Within PBEsol (partly with r²SCAN force constants) + T-matrix and Boltzmann transport, a Mo-on-Si substitution in 4H-SiC (4H polytype, quasicubic silicon site, +2 charge state, defect density 1 × 10²⁰ cm⁻³, without phonon-electron scattering, orientational average) (remark: the same calculation in r2SCAN missed its lab check on dopants that give free carriers; the defect's scattering is probably a little low; from a small supercell, whose images affect the defect strongly) is found to have a lattice thermal conductivity at 300 K with defect scattering from force-constant changes only of 259 W m⁻¹ K⁻¹. Within r²SCAN + T-matrix and Boltzmann transport, a vanadium-on-In substitution in zinc-blende InP (charge state 0, 2 unpaired spins) (remark: this method missed its lab check; leaves out scattering by the defect's spin or reorientation) is found to have a κph (T = 300 K, n_def = 1 × 10¹⁷ cm⁻³) of 64.1 W m⁻¹ K⁻¹, a lattice thermal conductivity (LTC) with 1 × 10^18 defects/cm^3 at T = 300 K of 63.3 W m⁻¹ K⁻¹, a κph (T = 300 K, n_def = 1 × 10¹⁹ cm⁻³) of 57.0 W m⁻¹ K⁻¹, a lattice thermal conductivity κL (300 K, 1e20 defects/cm³) of 34.0 W m⁻¹ K⁻¹ and a lattice part of the thermal conductivity at 300 K with 1 × 10²¹ defects per cm³ of 14.1 W m⁻¹ K⁻¹. Within PBEsol (partly with r²SCAN force constants) + T-matrix and Boltzmann transport, an Au-on-Al substitution in alpha-Al2O3 (R-3c) (charge state -2, off-center Au, phonon-carrier scattering neglected, directionally averaged) (remark: the same calculation in r2SCAN missed its lab check on dopants that give free carriers; the defect's scattering is probably a little low) is found to have a κph (T = 300 K, n_def = 1 × 10¹⁷ cm⁻³) of 36.4 W m⁻¹ K⁻¹, a lattice thermal conductivity (LTC) with 1 × 10^18 defects/cm^3 at T = 300 K of 35.9 W m⁻¹ K⁻¹, a κph (T = 300 K, n_def = 1 × 10¹⁹ cm⁻³) of 33.1 W m⁻¹ K⁻¹, a lattice thermal conductivity κL (300 K, 1e20 defects/cm³) of 22.9 W m⁻¹ K⁻¹ and a lattice part of the thermal conductivity at 300 K with 1 × 10²¹ defects per cm³ of 8.27 W m⁻¹ K⁻¹. B3 AlAs was studied in PBEsol (partly with r²SCAN force constants) + Boltzmann transport (3- and 4-phonon and isotope scattering) (remark: only informally compared with measurements), where its κ_lat at 300 K with boundary scattering (L = 20 nm) equals 8.18 W m⁻¹ K⁻¹, its κ_lat at 300 K with boundary scattering (L = 100 nm) equals 21.4 W m⁻¹ K⁻¹ and its κ_lat at 300 K with boundary scattering (L = 1000 nm) equals 47.7 W m⁻¹ K⁻¹.